First-principles data

Compound, Space group, Case, Method, Result, observed
Au5Sn, C2/m, -, r²SCAN, formation energy 0.01 eV/atom, "Au5Sn (ζ′, hcp, R32): formation enthalpy = -0.0601 eV/atom"
MnAg2, P4/nmm, on the lattice of TiAg2, PBEsol+SOC, "density of states within about 0.2 eV of the Fermi level 0.438 states/eV per atom; largest spin moment on one atom 3.333 μB; largest orbital moment on one atom, in size 0.003 μB", -
SrO2, Immm, +2% uniaxial strain along [100], HSE, lattice constant a 4.293 Å; lattice constant b 4.403 Å; lattice constant c 4.890 Å; density 4.298 g/cm³; mean distance to the nearest neighbour 1.840 Å; shortest distance from O to its first shell of neighbours 1.483 Å, unstrained SrO2 (I4/mmm): density = 4.78 g/cm³
CuPt2Ge, Cmmm, -, r²SCAN, Poisson's ratio (Hill average) 0.421; longitudinal speed of sound in a polycrystal 3.976 km/s; transverse speed of sound in a polycrystal 1.465 km/s; elastic Debye temperature 204.1 K, -